Simulation summary

- CoPdNi2 in P-6m2, (11-20) surface, 7.7 Å film: DFT-PBEsol surface energy 2.28 J/m2
- monoclinic La3Rh4Ga2(0 1 0) slab in C2/m, film 6.3 angstroms in thickness: DFT-HSE06 (remark: doubtful: it includes the strain energy of another functional's geometry) surface energy 1.15 J/m2
- orthorhombic Ga2AlSb3(1 0 0) slab in Cmc2_1, film 19.4 angstroms in thickness: DFT-PBEsol surface energy 0.49 J/m2
- tetragonal Cr8N(1 0 0) slab in P4_2/mnm, film 16.5 angstroms in thickness: HSE12 (remark: doubtful: it includes the strain energy of another functional's geometry) surface energy 3.53 J/m2
- hexagonal Mn3Ni(0001) slab in P6_3/mmc, film 7.8 angstroms in thickness: PET-OMat-S (machine-learned potential) surface energy 2.40 J/m2
- cubic NpH2(1 1 1) slab in Fm-3m, film 11.8 angstroms in thickness: DFT-PBEsol (remark: not the ground state) surface energy 1.12 J/m2
- orthorhombic LaO2(0 1 0) slab in Amm2, film 5.6 angstroms in thickness: DFT-HSE06 surface energy 1.06 J/m2
- tetragonal Pt4GaSn(1 0 1) slab in P4/mmm, film 10.2 angstroms in thickness: DFT-HSE06 (remark: doubtful: it includes the strain energy of another functional's geometry) surface energy 1.29 J/m2
- tetragonal AcOBr(1 0 0) slab in P4/nmm, film 6.4 angstroms in thickness: MACE-MPA-0 (machine-learned potential) surface energy 0.65 J/m2
- tetragonal Mg3BN3(1 1 0) slab in P4/mmm, film 10.9 angstroms in thickness: DFT-r2SCAN surface energy 0.82 J/m2
- Sr2ScSbO6 in P21/c, (010) surface, 8.5 Å film: PET-OMAD-S (machine-learned potential) surface energy 1.32 J/m2
- tetragonal CaPtZnAl2(1 0 0) slab in I4mm, film 6.2 angstroms in thickness: DFT-r2SCAN surface energy 1.20 J/m2
- orthorhombic Sr2PtZn(0 1 0) slab in Amm2, film 4.4 angstroms in thickness: DFT-PBEsol surface energy 0.57 J/m2
- monoclinic GeO2(0 0 1) slab, film 4.4 angstroms in thickness: PET-OMAD-S (machine-learned potential) surface energy 1.51 J/m2
- orthorhombic CdHg2SeTe2(1 0 0) slab in Imm2, film 4.5 angstroms in thickness: DFT-HSE06 (remark: doubtful: it includes the strain energy of another functional's geometry) surface energy 0.13 J/m2
- layered LiMoO2(10-10) slab in R-3m, film 4.0 angstroms in thickness: DFT-r2SCAN surface energy 1.84 J/m2
- tetragonal MoRh4Pt4(1 1 0) slab in I4/mmm, film 11.5 angstroms in thickness: DFT-HSE06 (remark: doubtful: it includes the strain energy of another functional's geometry) surface energy 2.22 J/m2
- orthorhombic MgCoAs(1 1 0) slab in Pnma, film 5.0 angstroms in thickness: r²SCAN+rVV10 (remark: doubtful: it includes the strain energy of another functional's geometry) surface energy 1.35 J/m2
- rhombohedral Ti2InN(11-20) slab in R-3m, film 4.6 angstroms in thickness: PET-OMat-S (machine-learned potential) surface energy 1.71 J/m2
- rhombohedral Ca4Se3(11-20) slab in R-3m, film 10.3 angstroms in thickness: SG4 (remark: doubtful: it includes the strain energy of another functional's geometry) surface energy 0.74 J/m2
- trigonal Fe2Co3Ge(10-10) slab in P-3m1, film 13.8 angstroms in thickness: DFT-HSE06 (remark: doubtful: it includes the strain energy of another functional's geometry) surface energy 2.70 J/m2
- Mo2AlC in R3m, (11-20) surface, 9.0 Å film: r²SCAN+SOC surface energy 2.57 J/m2
- rhombohedral YBiO3(0001) slab in R-3, film 9.8 angstroms in thickness: DFT-PBEsol surface energy 0.85 J/m2
- tetragonal TiCoGe2(1 0 0) slab in P4/nmm, film 9.2 angstroms in thickness: DFT-PBEsol surface energy 1.92 J/m2
- Y3Zn2Ga in P4/mmm, (110) surface, 9.9 Å film: DFT-r2SCAN surface energy 1.16 J/m2
- tetragonal SrCoNiP2(1 0 0) slab in I-4m2, film 5.7 angstroms in thickness: MACE-MPA-0 (machine-learned potential) surface energy 1.24 J/m2
- tetragonal MnFeCoNi(1 0 0) slab in I-4m2, film 5.2 angstroms in thickness: DFT-r2SCAN (remark: doubtful: it includes the strain energy of another functional's geometry) surface energy 1.63 J/m2
- rhombohedral Y4SeS2(10-11) slab in R-3m, film 16.6 angstroms in thickness: PET-OMat-S (machine-learned potential) surface energy 0.90 J/m2
- Au6Ag5In in Immm, (001) surface, 18.2 Å film: AM05 (remark: doubtful: it includes the strain energy of another functional's geometry) surface energy 1.33 J/m2
- monoclinic BaZrWN4(1 1 0) slab in P2_1/m, film 8.0 angstroms in thickness: optB86b-vdW (remark: doubtful: it includes the strain energy of another functional's geometry) surface energy 1.00 J/m2
- orthorhombic YbCeSe3(1 0 0) slab in Cmcm, film 8.0 angstroms in thickness: PET-OMat-S (machine-learned potential) surface energy 0.67 J/m2
- orthorhombic Ti5C4O(0 0 1) slab in Immm, film 7.6 angstroms in thickness: HSEsol (remark: doubtful: it includes the strain energy of another functional's geometry) surface energy 3.87 J/m2